* rhombohedral MnSiF6 (manganese fluorosilicate) [R-3]: r²SCAN+U one-dimensional rms displacement of Mn atoms at 298 K 0.096 Å, one-dimensional rms displacement of Si atoms at 298 K 0.085 Å, one-dimensional rms displacement of F atoms at 298 K 0.120 Å
* triclinic Li2NiW2O8 [P-1]: r²SCAN+U one-dimensional rms displacement of Li atoms at 298 K 0.113 Å, one-dimensional rms displacement of Ni atoms at 298 K 0.071 Å, one-dimensional rms displacement of W atoms at 298 K 0.060 Å, one-dimensional rms displacement of O atoms at 298 K 0.079 Å
* orthorhombic SrO3 [Aea2]: r²SCAN one-dimensional rms displacement of Sr atoms at 298 K 0.112 Å, one-dimensional rms displacement of O atoms at 298 K 0.128 Å
* orthorhombic CaFe2O4 (calcium ferrite) [Cmcm]: r²SCAN+U one-dimensional rms displacement of Ca atoms at 298 K 0.074 Å, one-dimensional rms displacement of Fe atoms at 298 K 0.069 Å, one-dimensional rms displacement of O atoms at 298 K 0.073 Å
* CaP4O11 [P21/c]: r²SCAN one-dimensional rms displacement of Ca atoms at 298 K 0.096 Å, one-dimensional rms displacement of P atoms at 298 K 0.098 Å, one-dimensional rms displacement of O atoms at 298 K 0.135 Å
* monoclinic NaCoRuCl6 [C2]: r²SCAN+U one-dimensional rms displacement of Na atoms at 298 K 0.158 Å, one-dimensional rms displacement of Co atoms at 298 K 0.124 Å, one-dimensional rms displacement of Ru atoms at 298 K 0.108 Å, one-dimensional rms displacement of Cl atoms at 298 K 0.138 Å
* RbAuTe [Pmma]: r²SCAN+rVV10 one-dimensional rms displacement of Rb atoms at 298 K 0.170 Å, one-dimensional rms displacement of Au atoms at 298 K 0.149 Å, one-dimensional rms displacement of Te atoms at 298 K 0.147 Å
* pyrochlore calcium pyroantimonate: r²SCAN one-dimensional rms displacement of Ca atoms at 298 K 0.078 Å, one-dimensional rms displacement of Sb atoms at 298 K 0.049 Å, one-dimensional rms displacement of O atoms at 298 K 0.074 Å
* cubic Ba2CoTeO6 [Fm-3m]: r²SCAN+U one-dimensional rms displacement of Ba atoms at 298 K 0.073 Å, one-dimensional rms displacement of Co atoms at 298 K 0.073 Å, one-dimensional rms displacement of Te atoms at 298 K 0.053 Å, one-dimensional rms displacement of O atoms at 298 K 0.087 Å
* hexagonal Ca6MnN5 [P6_3/mcm]: r²SCAN one-dimensional rms displacement of Ca atoms at 298 K 0.088 Å, one-dimensional rms displacement of Mn atoms at 298 K 0.069 Å, one-dimensional rms displacement of N atoms at 298 K 0.093 Å
* hexagonal ditantalum nitride [P-31m]: r²SCAN one-dimensional rms displacement of Ta atoms at 298 K 0.050 Å, one-dimensional rms displacement of N atoms at 298 K 0.057 Å
* tetragonal Ba4SrF10 [I4/m]: r²SCAN one-dimensional rms displacement of Ba atoms at 298 K 0.089 Å, one-dimensional rms displacement of Sr atoms at 298 K 0.090 Å, one-dimensional rms displacement of F atoms at 298 K 0.112 Å